DFT results

Bi2S3 (space group P-1), V(Bi)^0 (site 3 of 3), 30-atom cell by r²SCAN → average outward displacement of the defect's nearest neighbors 0.219 Å, maximum host-atom displacement Δr_max 1.193 Å
Ti2AgCu3 (space group P3m1) by MACE-MPA-0 (machine-learned potential) (remark: without LO-TO splitting) → maximum zone-center phonon frequency (no LO-TO splitting) 211 cm⁻¹
Chevrel-phase Mo3S4, vanadium atom occupying a Mo lattice site, 1 in 12 by r2SCAN+rVV10 (remark: doubtful: it includes the strain energy of another functional's geometry) → energy of substitution -0.72 eV
Ni6TiSi4 (space group P-6m2) by MACE-MPA-0 (machine-learned potential) → bulk modulus B 165 GPa
AlSc2Y (space group P4/mmm), Hf(Y), 1 in 8 by HISS → average DOS within approximately ±0.4 eV of the Fermi level 0.972 states/eV per atom
TlSbSe2 (space group P1), V(Se)^0 (site 3 of 4), 32-atom cell by HSE06 → calculated maximum gap around the Fermi energy 0.837 eV, calculated ε(lowest unoccupied) − ε(highest occupied) 0.837 eV; vs measured: undoped TlSbSe2 (monoclinic, P21): band gap = 0.82 eV (single crystal)
W2Ta6SeSTe14 (space group Pm) by LDA (remark: doubtful: it includes the strain energy of another functional's geometry) → formation energy per atom -0.27 eV/atom
Ag2CuTi3S8 (space group R-3m) by N12 → formation energy per atom -0.73 eV/atom